* the gas-phase ligand exchange WBr5 + SiH3N(CH3)2 → W(N(CH3)2)Br4 + SiH3Br: PBE0-D3(BJ)//ωB97X-D3(BJ) (ωB97X-V for some structures) (remark: not checked against measurements; strong spin-orbit coupling is left out) H(TS) − H(separated reactants) at 298 K on the doublet (S = 1/2) surface 2.4 kJ/mol
* Si-I, complex of a lithium interstitial and a substitutional gold atom, charge -1, spin 1/2, about C1 symmetry, nucleus: Si with 4 Si at 2.36 to 2.37 Å, 5.85 Å from the atom with the most spin: PBEsol on HSE06 geometries atomic spin population (Voronoi partitioning) 0.035 electrons
* (-111)-oriented monoclinic ZrO2 after surface hydroxylation (4.5 × 10¹⁴ OH/cm² in bridging sites), Ga atom (bonded to 3 C, and to O of the surface) of intact adsorbed GaMe3, adsorbate coverage of 0.75 per nm²: PBEsol ΔSCF on r2SCAN+rVV10 geometries (remark: its lab check passed, but had no case like this; its calibration, in a metal, may not carry over; a bond of the surface opens) binding energy Eb of the gallium 2p3/2 level with respect to the vacuum level of the surface without adsorbates (calibrated to one measured line) 1120.58 eV
* clean C54-TiSi2(001), C atom (bonded to H and 2 C, and to Ti of the surface) of intact adsorbed RuCp2, adsorbate coverage of 0.64 per nm²: r2SCAN ΔSCF on r2SCAN+rVV10 geometries (remark: not checked against measurements; the thin slab distorts; the surface is metastable, as it has a lower form; partly dissociated, with a bond stretched by over 18%; a bond of the surface opens) C 1s CLS (reference: C bonded to H, 2 C and Ru in RuCp2 gas, adsorbate-free surface WF added) -2.63 eV, initial-state part of the C 1s shift (relative to C bonded to H, 2 C and Ru in gaseous RuCp2, after adding the adsorbate-free surface's work function) -0.43 eV, final-state (screening) part of the C 1s shift (relative to C bonded to H, 2 C and Ru in gaseous RuCp2, after adding the adsorbate-free surface's work function) -2.20 eV
* α-quartz SiO2 in P3221, Tc on Si's site, charge 0, spin 1/2, about C2 symmetry, nucleus: O with 2 Si at 1.62 Å, 3.5 Å from the atom with the most spin, mean of 2 alike: PBEsol on HSE06 geometries (remark: the ground state is unsure) Fermi contact hyperfine coupling a_iso of ¹⁷O -0.86 MHz, ¹⁷O anisotropic HFCC A_aniso (A∥ = A_iso + 2A_aniso) -0.35 MHz, ¹⁷O quadrupole coupling constant -5.13 MHz, atomic spin population (Voronoi partitioning) 0.001 electrons
* ZrHfO4 in Pc, monoclinic, complex of the hafnium vacancy and a substitutional tungsten impurity at the hafnium site, polar orthorhombic phase, Hf and Zr in alternate (001) planes, charge -3, spin 1/2, about C1 symmetry, nucleus: Zr with 7 O at 1.94 to 2.46 Å, 3.87 Å from the atom with the most spin: PBEsol on HSE06 geometries (remark: not checked against measurements) e²qQ/h (⁹¹Zr) -27.2 MHz
* clean monoclinic HfO2(001) slab, Ta atom (bonded to 5 Cl, and to O of the surface) of intact adsorbed TaCl5, adsorbate coverage of 0.95 per nm²: r2SCAN ΔSCF on r2SCAN+rVV10 geometries (remark: not checked against measurements; the surface is metastable, as it has a lower form; at best metastable, as a reacted form is lower; less sure for a transition metal in a compound) Ta 4f7/2 BE shift from Ta with 5 bonded Cl neighbors in TaCl5 vapor -1.33 eV, initial-state component of the Ta 4f7/2 binding energy shift with respect to Ta coordinated by 5 Cl atoms in gaseous TaCl5 0.09 eV, final-state contribution to the Ta 4f7/2 core-level shift relative to Ta bonded to 5 Cl in gas-phase TaCl5 -1.42 eV
* AlRu in Pm-3m, cubic, O atom adsorption on the (110) surface, unreconstructed vicinal (5 4 -1) surface, steps along [1-11], 10.9 Å terraces, one O per 10.3 Å of step, O at the step bonded to 1 step-edge Al, 1 terrace Al and 1 step-edge Ru: PBEsol height relative to the unrelaxed step edge 1.08 Å, Δx from the unrelaxed step edge (+x towards the lower terrace) -0.80 Å, d_min(O-Al) 1.82 Å